DFT results

r²SCAN+rVV10 predicts that SiTe2(301) (I41/a) (remark: perhaps lowered by a distortion) has a surface formation energy of 0.27 J m⁻².
a learned potential, on slabs that it relaxed and DFT didn't predicts that ZnInGaO4 (P2/m) has a Wulff-averaged surface energy from slabs optimized by a machine learning interatomic potential without DFT relaxation of 0.84 J m⁻², a relative area of the predominant {hkl} family on the equilibrium crystal shape (ECS), from MLIP-optimized slabs without DFT reoptimization of 53 %, a flatness of the Wulff construction from slabs optimized with a machine-learned interatomic potential and not with DFT of 2.04, a Wulff shape elongation (MLIP-relaxed slabs, no DFT relaxation) of 1.04 and an ECS sphericity from MLFF-relaxed slabs without DFT relaxation of 0.78.
r²SCAN+U predicts that MgZnMo4O8 (F-43m) has an E_f of -2.07 eV atom⁻¹.
DFT (r2SCAN) gives V_Ta^× in Ba4Ta2S9 (C2/c) (in the tantalum-rich limit) an energy of formation of 6.11 eV.